Calculated properties

Compound	Case	Method	Remark	NQCC C_Q for ¹⁷O [MHz]
reduced-density amorphous InGaZnO₄ (ρ = 5.53 g cm⁻³)	O atom (bonded to 1 In, 1 Ga and 1 Zn; to 1 In, 1 Ga and 2 Zn without the defect; 2.81 Å from the defect) at interstitial H (charge -1; as H on metal; nearest metals Ga at 1.6 Å, In at 2.5 Å, In at 2.5 Å, Zn at 2.6 Å and Ga at 2.6 Å)	LAK on r2SCAN geometries	such values missed their lab check; a learned potential made the glass; usually not the lowest form at this charge	4.50